## TaCu8 (I4/mmm, No. 139)
DFT (PBEsol) results
density of states within about 0.2 eV of the Fermi level: 0.585 states/eV per atom

## C18H8N4O2 (P21/c), at 1 GPa
r2SCAN+D3(BJ) results
longest distance from H to its first shell of neighbours: 1.082 Å
change in volume: -5.350 %